amorphous InGaZnO4 of low density (4.75 g/cm³), O atom (bonded to 2 In and 1 Ga at 1.80 to 2.29 Å), defect-free, quenched sample 6 by r2SCAN meta-GGA (remark: such values missed their lab check; a learned potential made the glass) => NQCC C_Q for ¹⁷O -5.04 MHz, ηQ 0.68